We ran r2SCAN on a Sb_Al center in MoSi2-type Au₂Al (space group I4/mmm, tetragonal) (1 out of 9) and found that its density of states within about 0.4 eV of the Fermi level is 0.255 states/eV per atom.
When the (110) surface of ErAu₄ (space group I4/m, tetragonal) (4.7 Å thick layer) is calculated with PBEsol, the density of states within about 0.2 eV of the Fermi level is 1.583 states/eV per atom, the spin polarisation near the Fermi level is -82.68 % and the largest spin moment on one atom is 2.530 μB.
We ran PET-MAD-S 1.6 (machine-learned potential) on the (100) surface of YPtZnAl₂ (space group I4mm, tetragonal) (12.2 Å thick layer) and found that its surface energy is 1.5 J/m2.
When a Ge_Ga center in NbZn₂Ga (space group P4/mmm, tetragonal) (1 out of 8) is calculated with r2SCAN, the lattice constant a is 3.873 Å, the lattice constant c is 3.995 Å, the mean distance from the doped site to its 12 nearest neighbours is 2.778 Å and the change in volume per atom is 0.054 %.
When a sheet of MoTlOCl₄ (space group C2, monoclinic) (1 ML) is calculated with r2SCAN+rVV10, the largest spin moment on one atom is 0.471 μB.
We ran TASK on a sheet of AgGaP2S6 (space group C2) (2 layers) and found that its mean electron effective mass is 0.70 m_e.
We ran r2SCAN+D4 on the (110) surface of Ga₇Al₃ (space group C2/m, monoclinic) (11.5 Å thick layer) and found that its surface energy is 0.7 J/m2.
When Ti₃MoRh₂ (space group P4/mmm, tetragonal) is calculated with LDA, the density of states within about 0.2 eV of the Fermi level is 0.714 states/eV per atom.